Computed values

Crystal, Symmetry, Case, Theory, Remark, Result
Ni2CuIn(100) surface, "I-4m2, no. 119", thickness t = 3.7 Å, LDA, doubtful: it includes the strain energy of another functional's geometry, surface energy per unit area 1.73 J/m^2
ordered In0.2Ga0.4Al0.4N, "Imm2, no. 44", "neutral O interstitial defect (O_i), simulation box of 30 atoms", HSE06, -, theoretical largest spacing between adjacent energy levels near the Fermi level 3.087 eV; theoretical HOMO-LUMO energy gap ΔEHL 3.087 eV
Zr6CO2, -, "(10-10) film, ~15 Å thick, indexed on the ordered crystal's axes, outermost O replaced by N", HSEsol, -, theoretical E_gap 0.00 eV
La3Y5S8, "R-3m, no. 166", -, r²SCAN+SOC, -, DOS near EF (about ±0.4 eV) 0.481 states/eV per atom
BaSr2Pd2, Cmc21, -, PBEsol, -, DOS near EF (about ±0.2 eV) 0.473 states/eV per atom
TaW5Mo2, "Pbam, no. 55", "neutral vacant W site (Va_W) (site 1 of 3), 32-atom cell, μi = μi(pure element)", optB88-vdW, doubtful: it includes the strain energy of another functional's geometry, E_form 3.60 eV
ordered Mg0.125Cd0.875Se0.5Te0.5, "P3m1, no. 156", distant pair, r²SCAN+D3(BJ)-ATM, doubtful: it includes the strain energy of another functional's geometry, defect–defect interaction energy (negative if attractive) -0.228 eV
TiCu5, "F-43m, no. 216", "vanadium substitutional on Ti, substituted fraction x = 1/4", r2SCAN, doubtful, net spin magnetisation per cell 1.68 Bohr magnetons
Mg2Rh2Zn(101) surface, "P4/mbm, no. 127", thickness t = 13.2 Å, PBEsol, -, work function 3.90 eV
Cd4Zn2Se5Te, "P3m1, no. 156", "neutral Cd-on-Zn antisite defect (Cd_Zn) (next to 4 Se), simulation box of 36 atoms", rev-vdW-DF2, -, theoretical HOMO-LUMO energy gap ΔEHL 0.000 eV
ordered Sn0.5Ge0.5Te(100) surface, "Fdd2, no. 43", thickness t = 15.1 Å, LDA, doubtful: it includes the strain energy of another functional's geometry, surface energy per unit area 0.46 J/m^2
Sr3Fe2GaO9, "P-3m1, no. 164", "Ni substitutional on Fe (Ni_Fe), substituted fraction x = 1/6", r²SCAN+rVV10, -, DOS near EF (about ±0.4 eV) 0.158 states/eV per atom; spin polarization near the Fermi level 34.94 %; net spin magnetisation per cell 17.02 Bohr magnetons; highest spin magnetic moment among all atomic sites 2.807 Bohr magnetons
Co4Pt4Ni, "I4/mmm, no. 139", -, EAM (force field), -, lowest q = 0 optical phonon frequency ν_opt (minus sign if imaginary) 84.03 cm-1
Ta4Mo(101) surface, "I4/mmm, no. 139", thickness t = 9.5 Å, HSE06, -, DOS near EF (about ±0.2 eV) 0.798 states/eV per atom
MoB (molybdenum monoboride), "C2/c, no. 15", "Zr substitutional on Mo (Zr_Mo), substituted fraction x = 1/14", AM05, -, DOS near EF (about ±0.4 eV) 0.425 states/eV per atom
Hf2ZnSi(110) surface, "P21/m, no. 11", thickness t = 8.9 Å, r2SCAN, -, DOS near EF (about ±0.2 eV) 0.644 states/eV per atom
K2NaYCl6, "R-3, no. 148", -, WC, doubtful, harmonic mean of the directional hole effective masses 1.269 m₀
GdNiZn, P31m, -, PBEsol+DMFT, -, long-time d-shell moment in the paramagnet (maximum over sites) 0.046 Bohr magnetons; maximum instantaneous local moment of a d shell 0.981 Bohr magnetons
NbWB(001) surface, "Cmcm, no. 63", thickness t = 7.9 Å, HSE06, doubtful: it includes the strain energy of another functional's geometry, surface energy per unit area 4.06 J/m^2
K6CuSi2O8, P-1, -, PBEsol+U+D3(BJ), -, highest spin magnetic moment among all atomic sites 0.563 Bohr magnetons
NaH3O2, "Pbca, no. 61", "neutral vacant O site (Va_O) (3-fold site), 48-atom cell, μi = μi(pure element)", rVV10, -, E_form 3.73 eV
ramsdellite TiO2, Pnma, "(100) surface, 9.4 Å film", r2SCAN, -, mean NN distance 1.844 Å; extent of the slab's atomic coordinates along the surface normal 8.921 Å; shortest interatomic distance 1.827 Å
HfCoIn5, P4/mmm, "Cd substituting for In (12-fold site), 1 in 20", PET-OMat-S (machine-learned potential), -, substitutional energy -0.16 eV
Ta4Ga2C, Pbam, -, GAM, doubtful: it includes the strain energy of another functional's geometry, formation energy -0.23 eV per atom